Computed values

CuMn$_2$AsSe$_4$ (space group Cm) was studied in PBEsol, where its average nearest-neighbor distance at the 5-coordinate As site equals 2.811 Å.